| crystal | symmetry | system | experiment | functional | remark | result |
|---|---|---|---|---|---|---|
| MnCoP₄ | No. 10 | - | - | PBEsol+DMFT | - | max. long-lived d moment (PM state) 0.578 μB; instantaneous d-shell moment (maximum over sites) 1.862 μB; mass enhancement m*/m 1.728 |
| CsRb₂PF₆ | No. 146 | - | - | DFT-HSE06 | - | D_calc 3.358 g/cc; mean nearest-neighbour (NN) spacing 2.223 Å; lattice constant a 7.050 Å; unit cell dimension c 15.47 Å; mean bond length between the P site and its 6 nearest neighbours 2.068 Å |
| Ga₃AlN₃Sb | No. 160 | - | - | DFT-r2SCAN | - | lowest q = 0 optical phonon frequency ν_opt (minus sign if imaginary) 37.54 cm^-1 |
| Ca₂NiPtIn₄ | No. 38 | - | - | DFT-HSE06 | - | bulk elastic modulus 67 GPa |
| CsCl-type RhMn | - | - | - | AM05 | without LO-TO splitting | ω_max(Γ) 234 cm^-1 |
| Hf₂Ti₃Ir | No. 166 | - | - | SevenNet-0 (machine-learned potential) | - | G_Hill 17.40 GPa; modulus of elasticity (Hill average) 50.17 GPa; c11 145.6 GPa; c12 123.6 GPa; c13 146.7 GPa; c33 245.3 GPa |
| Ba3MgN | Pm-3m | - | - | optB88-vdW | - | V/N 36.5 A^3/atom |
| MgBe2HgTe4 | P-42m | - | - | SCAN+rVV10 | doubtful | m_e* 0.12 m_0 |
| Au2InGaSe4 | I-42m | - | - | optB88-vdW | - | V/N 27.3 A^3/atom |
| HfSeTe | P3m1 | at 1.5 GPa | - | BEEF-vdW | - | DOS within ~0.2 eV of E_F 0.234 states/eV per atom |
| V₃Cr₇W₂ | No. 71 | - | - | SevenNet-0 (machine-learned potential) | - | Γ-point frequency of the computational cell's topmost phonon branch 243.2 cm^-1; VW₃–VCr₃ mixing energy (Fm3̄m endmembers as reference) -69.79 meV per atom |
| Nb₃W | No. 223 | shear strain of +1.12% between the [001] and [110] directions | - | DFT-r2SCAN | without LO-TO splitting | ω_max(Γ) 252 cm^-1 |
| TaAgGe₂ | No. 129 | - | - | TM | - | DOS within ~0.2 eV of E_F 0.318 states/eV per atom |
| B₃PAsSb | No. 8 | - | - | PET-OMat-S (machine-learned potential) | - | bulk elastic modulus 122 GPa |
| chlorine (Cl) | No. 64 | external pressure of 4 GPa | - | rVV10 | - | lowest q = 0 optical phonon frequency ν_opt (minus sign if imaginary) 68.10 cm^-1 |
| ScCd₂BiO₆ | No. 146 | - | - | DFT (LDA) | doubtful | average electronic part of the relative permittivity 5.760; n_∞ (orientational average) 2.400 |
| YLuNb₂O₈ | No. 82 | - | - | WC | - | computed bandgap 3.61 eV |
| HfTiC | No. 69 | - | - | PET-OMat-S (machine-learned potential) | - | lowest q = 0 optical phonon frequency ν_opt (minus sign if imaginary) 58.69 cm^-1 |
| TaRh | No. 62 | - | - | OFR2 | - | DOS within ~0.2 eV of E_F 0.514 states/eV per atom |
| CsNaZnO₂ | No. 15 | - | - | rev-vdW-DF2+U | - | computed bandgap 2.59 eV |
| Na₄Ag₂PSb | No. 38 | - | - | MS1 | doubtful: it includes the strain energy of another functional's geometry | enthalpy of formation -0.38 eV atom⁻¹ |
| B4PAsSb2 | Amm2 | +1.5% biaxial strain in the (010) plane, other dimensions held | - | WC | - | computed min. direct gap 0.654 eV |
| PtNiGeSi | No. 25 | external pressure of 5 GPa | - | DFT-HSE06 | - | V/N 13.4 A^3/atom |
| ZrWSSe3 | P3m1 | - | - | r2SCAN+rVV10 | without LO-TO splitting | ω_max(Γ) 367 cm^-1 |
| LaNiZn₄ | No. 187 | - | - | DFT-r2SCAN | - | enthalpy of formation -0.34 eV atom⁻¹ |
| MgHf₂Au₃ | No. 123 | external pressure of 2.5 GPa | - | DFT-HSE06 | without LO-TO splitting | ω_max(Γ) 242 cm^-1 |
| thallium(I) phosphate (Tl₃PO₄) | No. 173 | - | - | DFT-r2SCAN | - | static dielectric constant κ 13.0 |
| wurtzite aluminum nitride | No. 186 | uniaxial strain ε = +1% along [0001] | unstrained AlN (adamantine, P63mc): band gap = 6.2 eV (300 K) | WC | - | computed min. direct gap 4.168 eV |
| HfTi₄S₄Se₆ | No. 156 | uniaxial strain ε = -2.4% along [11̄00] | - | optB88-vdW | - | DOS within ~0.4 eV of E_F 0.332 states/eV per atom |
| Zr₆CdAg | No. 200 | - | - | MACE-MPA-0 (machine-learned potential) | - | bulk elastic modulus 97 GPa |
| Cd₂ZnS₂Se | No. 44 | - | - | PET-OMAD-S (machine-learned potential) | - | enthalpy of formation -0.66 eV atom⁻¹ |
| CaHgNi₄ | No. 216 | - | - | HSEsol | doubtful: the cells may be in different spin or electronic states, so their differences needn't come from the stated change | DOS within ~0.2 eV of E_F 0.441 states/eV per atom |